Simulation summary

## IrF5 on the silicon-terminated IrSi(011) surface, Miller index referred to axes b < a < c
rev-vdW-DF2 results
remark: some starts fell apart, so it may be short-lived
nearest-neighbor distance from adsorbate Ir to surface Ir: 2.67 Å
shortest interfacial Ir–Si bond, adsorbate Ir to surface Si: 2.86 Å
shortest interfacial F–Si bond, adsorbate F to surface Si: 1.71 Å
longest Ir-F bond length in the adsorbate: 2.18 Å

## Ir(CF3C(O)CC(CF3)O) fragment adsorbed on the (211) surface of iridium
rev-vdW-DF2 results
nearest-neighbor distance from adsorbate Ir to surface Ir: 2.56 Å
shortest interfacial C–Ir bond, adsorbate C to surface Ir: 2.09 Å
shortest interfacial O–Ir bond, adsorbate O to surface Ir: 2.13 Å
Ir–O bond distance in the adsorbate: 2.09 Å
O–C bond distance in the adsorbate: 1.27 Å
longest C-C bond length in the adsorbate: 1.54 Å

## Ir(CH3CH(CH2)CH3)F5 surface species on the Al/Ir-terminated (110) facet of IrAl
rev-vdW-DF2 results
remark: a bond is so stretched that an adsorbate may be little more than its pieces; some starts fell apart, so it may be short-lived
nearest-neighbor distance from adsorbate Ir to surface Ir: 2.81 Å
shortest interfacial F–Al bond, adsorbate F to surface Al: 1.74 Å
Ir–C bond distance in the adsorbate: 2.04 Å
d_C–C of the adsorbed species: 1.53 Å
C–H bond distance in the adsorbate: 1.15 Å
longest Ir-F bond length in the adsorbate: 2.34 Å